Simulation summary

Within r2SCAN meta-GGA, intermetallic NiRhSn in P4/nmm is found to have an electron occupation of the 5p subshell per tin atom of 2.7 and an occupied Sn 5p band centre relative to EF of -3.86 eV.
intermetallic LaZr8 in I4/mmm was studied in r2SCAN meta-GGA, where its electron occupation of the 5d subshell per lanthanum atom equals 2.8, its occupied La 5d band centre relative to EF equals -1.51 eV, its electron occupation of the 4f subshell per lanthanum atom equals 0.2, its occupied La 4f band centre relative to EF equals -0.75 eV, its electron occupation of the 4d subshell per zirconium atom equals 3.1 and its occupied Zr 4d band centre relative to EF equals -1.36 eV.
CdS2O7 in P2_1/c was studied in r2SCAN meta-GGA, where its electron occupation of the 4d subshell per cadmium atom equals 10, its normalized first moment of the occupied Cd 4d projected density of states about the VBM equals -5.65 eV, its electron occupation of the 3p subshell per sulfur atom equals 1.3, its normalized first moment of the occupied S 3p projected density of states about the VBM equals -6.31 eV, its electron occupation of the 2p subshell per oxygen atom equals 4.9 and its normalized first moment of the occupied O 2p projected density of states about the VBM equals -2.93 eV.
Y4CNSe2 in P2/m was studied in r2SCAN meta-GGA, where its electron occupation of the 4p subshell per selenium atom equals 4.6 and its occupied Se 4p band centre relative to EF equals -4.36 eV.
Zr2TiNi3PdAs4 in Pm was studied in r2SCAN meta-GGA, where its electron occupation of the 4d subshell per palladium atom equals 9.2, its occupied Pd 4d band centre relative to EF equals -3.89 eV, its electron occupation of the 4s subshell per arsenic atom equals 1.6, its occupied As 4s band centre relative to EF equals -12.14 eV, its electron occupation of the 4p subshell per arsenic atom equals 3.8 and its occupied As 4p band centre relative to EF equals -4.31 eV.
intermetallic ZrNiCuAl in F-43m was studied in r2SCAN meta-GGA, where its electron occupation of the 3p subshell per aluminum atom equals 2.6 and its occupied Al 3p band centre relative to EF equals -3.07 eV.
rubidium protactinium chloride (RbPaCl5) in C2/c was studied in r2SCAN+rVV10, where its electron occupation of the 4p subshell per rubidium atom equals 6.0, its normalized first moment of the occupied Rb 4p projected density of states about the VBM equals -11.22 eV, its electron occupation of the 6d subshell per protactinium atom equals 2.1, its electron occupation of the 5f subshell per protactinium atom equals 1.8, its normalized first moment of the occupied Pa 5f projected density of states about the VBM equals -1.56 eV and its electron occupation of the 3p subshell per chlorine atom equals 5.4.
huntite-type YSc3(BO3)4 was studied in r2SCAN meta-GGA, where its electron occupation of the 4d subshell per yttrium atom equals 1.0, its normalized first moment of the occupied Y 4d projected density of states about the VBM equals -3.04 eV, its electron occupation of the 3d subshell per scandium atom equals 1.1, its normalized first moment of the occupied Sc 3d projected density of states about the VBM equals -3.16 eV, its electron occupation of the 2p subshell per boron atom equals 1.0 and its normalized first moment of the occupied B 2p projected density of states about the VBM equals -4.43 eV.
Within r2SCAN meta-GGA, MnCu6Zn5 in Immm is found to have an electron occupation of the 3d subshell per manganese atom of 5.6, an occupied Mn 3d band centre relative to EF of -3.39 eV, an electron occupation of the 3d subshell per copper atom of 9.8, an occupied Cu 3d band centre relative to EF of -3.44 eV, an electron occupation of the 3d subshell per zinc atom of 10 and an occupied Zn 3d band centre relative to EF of -7.72 eV.
Within r2SCAN+rVV10, C28H28CuN14 in P-1 is found to have an electron occupation of the 3d subshell per copper atom of 9.3, a normalized first moment of the occupied Cu 3d projected density of states about the VBM of -2.44 eV, an electron occupation of the 2p subshell per carbon atom of 2.8, a normalized first moment of the occupied C 2p projected density of states about the VBM of -5.88 eV, an electron occupation of the 2p subshell per nitrogen atom of 3.3 and a normalized first moment of the occupied N 2p projected density of states about the VBM of -5.03 eV.
BaCeAg2Cl8 in P-1 was studied in r2SCAN+rVV10, where its electron occupation of the 4d subshell per silver atom equals 9.9, its normalized first moment of the occupied Ag 4d projected density of states about the VBM equals -1.74 eV, its electron occupation of the 5p subshell per barium atom equals 6.0, its normalized first moment of the occupied Ba 5p projected density of states about the VBM equals -11.42 eV, its electron occupation of the 5d subshell per cerium atom equals 1.8 and its electron occupation of the 4f subshell per cerium atom equals 1.0.
Zr4AlGeC2 in P-6m2 was studied in r2SCAN meta-GGA, where its electron occupation of the 4d subshell per zirconium atom equals 2.9, its occupied Zr 4d band centre relative to EF equals -2.56 eV, its electron occupation of the 3p subshell per aluminum atom equals 2.2, its occupied Al 3p band centre relative to EF equals -1.93 eV, its electron occupation of the 4s subshell per germanium atom equals 1.5 and its occupied Ge 4s band centre relative to EF equals -8.56 eV.
C14H18Br2N2O2 in P2_1/c was studied in r2SCAN+rVV10, where its electron occupation of the 2p subshell per nitrogen atom equals 3.5, its normalized first moment of the occupied N 2p projected density of states about the VBM equals -5.91 eV, its electron occupation of the 4p subshell per bromine atom equals 5.1 and its normalized first moment of the occupied Br 4p projected density of states about the VBM equals -2.00 eV.
Hg3Te2Cl2 in I213 was studied in r2SCAN+rVV10, where its electron occupation of the 5d subshell per mercury atom equals 9.9, its normalized first moment of the occupied Hg 5d projected density of states about the VBM equals -5.70 eV, its electron occupation of the 5s subshell per tellurium atom equals 1.9, its normalized first moment of the occupied Te 5s projected density of states about the VBM equals -10.44 eV, its electron occupation of the 5p subshell per tellurium atom equals 4.5 and its normalized first moment of the occupied Te 5p projected density of states about the VBM equals -1.71 eV.
Within r2SCAN meta-GGA, Ti4NbIr in C2/m is found to have an electron occupation of the 3d subshell per titanium atom of 2.9, an occupied Ti 3d band centre relative to EF of -1.53 eV, an electron occupation of the 4d subshell per niobium atom of 4.5, an occupied Nb 4d band centre relative to EF of -1.83 eV, an electron occupation of the 5d subshell per iridium atom of 7.9 and an occupied Ir 5d band centre relative to EF of -3.65 eV.
In4I4Br in C2/m was studied in r2SCAN+rVV10, where its electron occupation of the 5s subshell per indium atom equals 1.8, its occupied In 5s band centre relative to EF equals -3.36 eV, its electron occupation of the 5p subshell per indium atom equals 1.1, its electron occupation of the 5p subshell per iodine atom equals 5.2, its occupied I 5p band centre relative to EF equals -2.74 eV and its electron occupation of the 4p subshell per bromine atom equals 5.3.
Within r2SCAN meta-GGA, lanthanum copper gallium germanide (La2Cu3Ga4Ge) in P-4m2 is found to have an electron occupation of the 4p subshell per germanium atom of 2.8 and an occupied Ge 4p band centre relative to EF of -3.78 eV.
Ca9O2F14 in P-3 was studied in r2SCAN meta-GGA, where its electron occupation of the 2p subshell per oxygen atom equals 5.4, its normalized first moment of the occupied O 2p projected density of states about the VBM equals -0.11 eV, its electron occupation of the 2p subshell per fluorine atom equals 5.8 and its normalized first moment of the occupied F 2p projected density of states about the VBM equals -3.40 eV.
calcium tantalum oxide (Ca4Ta2O9) in P-3c1 was studied in r2SCAN meta-GGA, where its electron occupation of the 5d subshell per tantalum atom equals 2.4, its normalized first moment of the occupied Ta 5d projected density of states about the VBM equals -3.15 eV, its electron occupation of the 2p subshell per oxygen atom equals 5.1 and its normalized first moment of the occupied O 2p projected density of states about the VBM equals -1.74 eV.
C12H12N10O10S2Zn in P-1 was studied in r2SCAN+rVV10, where its electron occupation of the 2p subshell per nitrogen atom equals 3.1, its normalized first moment of the occupied N 2p projected density of states about the VBM equals -5.51 eV, its electron occupation of the 1s subshell per hydrogen atom equals 0.7, its normalized first moment of the occupied H 1s projected density of states about the VBM equals -6.78 eV, its electron occupation of the 3p subshell per sulfur atom equals 1.3 and its normalized first moment of the occupied S 3p projected density of states about the VBM equals -8.37 eV.
Within r2SCAN meta-GGA, YBiGeO5 in Pbca is found to have an electron occupation of the 4d subshell per yttrium atom of 1.1, a normalized first moment of the occupied Y 4d projected density of states about the VBM of -2.64 eV, an electron occupation of the 6s subshell per bismuth atom of 1.7, a normalized first moment of the occupied Bi 6s projected density of states about the VBM of -7.73 eV, an electron occupation of the 6p subshell per bismuth atom of 1.4 and a normalized first moment of the occupied Bi 6p projected density of states about the VBM of -3.12 eV.
Nb14RhPd in Cmmm was studied in r2SCAN meta-GGA, where its electron occupation of the 4d subshell per niobium atom equals 4.2, its occupied Nb 4d band centre relative to EF equals -1.85 eV, its electron occupation of the 4d subshell per rhodium atom equals 8.2, its occupied Rh 4d band centre relative to EF equals -3.25 eV, its electron occupation of the 4d subshell per palladium atom equals 9.1 and its occupied Pd 4d band centre relative to EF equals -4.09 eV.
Within r2SCAN meta-GGA, intermetallic CaAuZn2Ga in Imm2 is found to have an electron occupation of the 5d subshell per gold atom of 9.7, an occupied Au 5d band centre relative to EF of -5.03 eV, an electron occupation of the 3d subshell per zinc atom of 10, an occupied Zn 3d band centre relative to EF of -7.53 eV, an electron occupation of the 4s subshell per gallium atom of 1.6 and an occupied Ga 4s band centre relative to EF of -6.29 eV.
Within r2SCAN meta-GGA, Ba2Au3InAl4 in P-4m2 is found to have an electron occupation of the 5p subshell per indium atom of 2.4, an occupied In 5p band centre relative to EF of -3.01 eV, an electron occupation of the 3p subshell per aluminum atom of 2.4 and an occupied Al 3p band centre relative to EF of -2.71 eV.